First-principles data

NbTa2N5 [Cmc21, orthorhombic]; r²SCAN (remark: doubtful: it includes the strain energy of another functional's geometry); mixing enthalpy with respect to Cmcm Ta3N5 and Cmcm Nb3N5 -0.760 meV atom⁻¹